{"formula": "the gas-phase oxidative addition IrCl3 + Si2H6 → Ir(SiH3)2Cl3", "xc": "PBE0-D3(BJ)//ωB97X-D3(BJ)", "remark": "the same calculation in ωB97M-V missed its lab check on transition metals' reaction enthalpies; a species has a lower, rearranged form; strong spin-orbit coupling is left out", "298 K reaction enthalpy [kJ mol⁻¹]": -165.3}
{"formula": "elementary step AlH2* + NiCl2* → AlH2Cl* + NiCl* on Al-terminated NiAl(100)", "xc": "harmonic transition-state theory on rev-vdW-DF2", "remark": "this method missed its lab check on barriers; a lower minimum than the products' lies just after the saddle", "300 °C reverse rate constant per site at unit coverages, log10(k/s⁻¹)": 9.1}
{"formula": "H_i close to the Ge(001)–Al2O3 boundary", "case": "2.2 Å into the amorphous Al2O3 from interface 2, the lower (001) face of Ge against Al2O3, bonded to 1 O at charge +1, bonded to 1 O at charge -1, Fermi level at the VBM of Ge, against H2 molecules", "xc": "HISS", "remark": "one site in one model; not checked against measurements", "formation energy for a defect charge of +1 [eV]": -1.21}
{"formula": "AlN, layered hexagonal, buckling suppressed by constraint, cation-site dopants Mg (16.7%) and Zr (16.7%)", "case": "in-plane lattice fixed to that of wurtzite (0001) at +1% biaxial strain, one Al32Mg8Zr8N48 special quasirandom structure", "xc": "r²SCAN", "remark": "the same calculation in HSE06 missed its lab check", "calculated energy band gap (counting any defect levels) [eV]": 1.01}
{"formula": "SiH3Cl on MnP-type RhSi(011) (axes b < a < c), Si termination, precovered with 10.1 F per nm²", "case": "cell cross-section 1.58 nm^2", "xc": "rev-vdW-DF2", "remark": "the surface itself rearranges; the layer rearranges into a lower form than its reference; an adsorbed state may be short-lived; the layer has a lower arrangement that the search missed; may include a further rebuilding of the surface", "adsorbate net charge from Bader charge analysis [e]": 0.12, "change in work function due to adsorption [eV]": -0.56, "highest harmonic wavenumber of the adsorbate [cm⁻¹]": 2256}
{"formula": "zinc-blende gallium(III) phosphide", "sg": "F-43m", "case": "vacancy on the P sublattice adjacent to Si substituting for Ga, charge -1, spin 1/2, about C1 symmetry, nucleus: Si with 3 P at 2.32 to 2.36 Å, part of the defect, 3.49 Å from the atom with the most spin", "xc": "PBEsol on HSE06 geometries", "remark": "a lower, rearranged state exists", "∫(ρ↑ − ρ↓) dV over the atom's Voronoi cell [electrons]": 0.058}
{"formula": "IrO2", "sg": "P42/mnm", "case": "Fe migration by the vacancy mechanism, on Ir's site, paired with a vacancy of Ir", "xc": "PBEsol on r2SCAN geometries", "remark": "not checked against measurements; a saddle isn't fully relaxed; a lower path may be missing; activation energies built on it missed their lab check", "migration energy for three-dimensional diffusion [eV]": 3.95, "highest saddle-point energy for solute jumps, relative to the most stable solute–vacancy pair [eV]": 2.19}
{"formula": "bare TiN(100)", "case": "C atom (in CH3; bonded to 3 H, and to Ti of the surface) of the adsorbed product of the step AlMe2(OiPr) → AlMe(OiPr)* + Me*, coverage 0.86 per nm²", "xc": "r2SCAN on r2SCAN+rVV10 geometries", "remark": "the program warned about the relaxation's electronic state; the product may have lower forms", "Q_Bader of C (ground state) [e]": -0.43}
{"formula": "amorphous indium zinc oxide with an atomic In:Zn ratio of 1:5", "case": "O atom (bonded to 3 Zn; to 4 Zn without the defect; 1.54 Å from the defect) at interstitial H (charge +1; as a hydroxyl; nearest metals Zn at 2.2 Å, Zn at 2.4 Å, Zn at 2.5 Å, Zn at 2.6 Å and Zn at 3.0 Å)", "xc": "LAK on r2SCAN geometries", "remark": "such values missed their lab check; a learned potential made the glass; includes a lasting rearrangement of the glass; the sign means little, as η is near 1", "nuclear quadrupole coupling constant C_Q of ¹⁷O [MHz]": -2.23}
{"formula": "a single W adatom on two layers of pseudomorphic Nb on Mo(110)", "xc": "r2SCAN+rVV10", "remark": "this method missed its lab check on metal adatoms; the added element's arrangement is assumed", "E_ads (vs. isolated atom, negative = bound) [eV]": -5.381}
{"formula": "hydroxylated Al2O3(0001) of the α phase, with 15.3 bridging OH groups per nm²", "case": "reaction O-H* + Pt(acac)2 → O-Pt(acac)* + Hacac (first ligand exchange), slab area 1.37 nm² per cell", "xc": "r2SCAN+rVV10", "remark": "this method missed its lab check on barriers", "energy barrier relative to the adsorbed reactants [eV]": 2.19, "transition state energy E_TS referenced to the non-interacting reactants [eV]": 0.61, "backward barrier from an intermediate [eV]": 0.78, "effective barrier with desorption included (largest climb from any state to a later one along the reaction path) [eV]": 2.19}
{"formula": "low quartz (silicon dioxide)", "case": "O interstitial adjacent to S substituting for O, charge -1, spin 1/2, about C1 symmetry, nucleus: Si with 4 O at 1.64 to 1.77 Å and 1 S at 2.09 Å, 2.09 Å from the atom with the most spin", "xc": "r2SCAN on HSE06 geometries", "remark": "this charge is never the stable one; the isotropic part lacks core polarization", "A_iso(²⁹Si) [MHz]": 13.4, "anisotropic part b of the silicon-29 hyperfine interaction (where A∥ = a + 2b) [MHz]": -0.87}